First-principles data

r2SCAN+rVV10 predicts that cubic PaB12 [Fm-3m, #225] has a bulk modulus of 249 GPa.
a learned potential, on slabs that it relaxed and DFT didn't predicts that tetragonal Ba3Ir2Zn7 [I4/mmm, #139] (face: (0 0 1)) has a mean surface energy of the equilibrium shape, from slabs that a learned potential relaxed and DFT didn't of 0.71 J/m², a share of the equilibrium shape on its main form of face, from slabs that a learned potential relaxed and DFT didn't of 44 %, a flatness of the equilibrium shape, from slabs that a learned potential relaxed and DFT didn't of 1.76, an elongation of the equilibrium shape, from slabs that a learned potential relaxed and DFT didn't of 1, a sphericity of the equilibrium shape, from slabs that a learned potential relaxed and DFT didn't of 0.87 and a share of the equilibrium shape on {001}, from slabs that a learned potential relaxed and DFT didn't of 44.1 %.
r2SCAN+rVV10 gives spinel CdAl2Se4 a bulk modulus of 74 GPa. In experiments on CdAl2Se4 (defect chalcopyrite, I-4), the bulk modulus is 52.1 GPa (second-order Birch-Murnaghan fit, high-pressure X-ray diffraction).
HSE06, as a correction to r2SCAN+U+rVV10 predicts that the (01-12) surface of MgMnO3 [R-3] has an ionisation energy by HSE06 of 7.40 eV and an electron affinity by HSE06 of 3.49 eV.
evGW0 from r2SCAN predicts that tetragonal Sr2Ca2Bi2S [I4/mmm, #139] has a least direct gap by evGW0 of 1.72 eV.
r2SCAN+rVV10 gives monoclinic Hg3TeS2 [Cc, #9] a bulk modulus of 53 GPa.
r2SCAN predicts that monoclinic Na2GeSe3 [P2_1/c, #14] has a shear modulus of 10 GPa and a Young's modulus of 25 GPa.
r2SCAN+rVV10 predicts that scheelite HfGeO4 has a density of 8.50 g/cm³, an energy above competing phases of -21 meV/atom and a cohesive energy of 6.59 eV/atom.
r2SCAN+rVV10 predicts that BaPd2S4 [P21/m] has a volume of 22.0 Å³/atom.
an optimally tuned hybrid (PBE-based) gives sulvanite-type Cu3TaS4 a tuned share of exact exchange at short range of 23.2 % and a spread of the Wannier function that it's tuned on of 0.64 Å².
r2SCAN+rVV10 predicts that the (0001) surface of InSiS3 [P-31m] has a semilocal electron affinity of 4.86 eV and a semilocal ionisation energy of 6.38 eV.
RPBE gives the (001) surface of YRh2Si2 [I4/mmm] an adsorption energy of H by RPBE of -0.23 eV, an adsorption energy of CO by RPBE of -1.484 eV and an adsorption energy of H less that of CO by RPBE of 1.25 eV.
r2SCAN gives the (10-10) surface of Zr2GaN [P63/mmc] a surface energy of 1.57 J/m2.
r2SCAN+rVV10 gives monoclinic Pb8Sn7IrTe16(010) [Cm, #8] a surface energy of 0.40 J/m2.
RPA, on RPBE's structures gives tetragonal NaNi4As3(001) [P4/mmm, #123] (sites: 1) an adsorption energy of H in the RPA of 0.06 eV.
r2SCAN gives orthorhombic Ba4PdTaO8(010) [Cmmm, #65] an ionization energy of 2.55 eV.
r2SCAN predicts that tetragonal CrPt2 [I4/mmm, #139] has a density of 16.82 g/cm³, an energy above competing phases of -31 meV/atom, a cohesive energy of 5.34 eV/atom and a states at Fermi level of 0.56 per eV per atom.
a search for hops corrected in HSE06 (with a learned potential, which alone relaxed some or all structures) gives La2NiO4 [Cmce] (remark: here with no correction for the supercell's size) a migration barrier for O by vacancies along the easiest path, by HSE06 of 0.75 eV.
DD-r2SCANH with spin-orbit coupling gives monoclinic In3AsO7 [P2_1/m, #11] an excess of the least direct gap over the band gap by DD-r2SCANH of 0.26 eV.
HSE06 predicts that monoclinic LaBi3O4Br4 [C2/m, #12] has a calculated band gap of 3.89 eV.
r2SCAN predicts that monoclinic Zr2Ti3Ge4(30-2) [P2_1/c, #14] has a work function of 3.91 eV.
r2SCAN gives the (041) surface of EuAuHg2 [Cmcm] a work function of 3.42 eV.
r2SCAN gives tetragonal Pd8Si [I4/mmm, #139] a net magnetic moment of 0.00 μB/atom.
r2SCAN gives orthorhombic Nd3Te2 [Pnma, #62] a formation energy of -1.35 eV/atom.